When Rh(CH3C(O)CHC(CH2)O)(acac) adsorbed on Si-terminated MnP-type RhSi(011) (axes b < a < c) (acac: acetylacetonate) is calculated with rev-vdW-DF2, the nearest surface Si distance from adsorbate Rh is 2.26 angstrom, the shortest Rh-Rh bond length at the adsorbate/surface interface is 2.60 angstrom, the nearest surface Si distance from adsorbate C is 1.98 angstrom, the nearest surface Si distance from adsorbate O is 1.72 angstrom, the largest C-C bond length inside the adsorbate is 1.50 angstrom and the maximum Rh-O bond length within the adsorbate is 2.30 angstrom.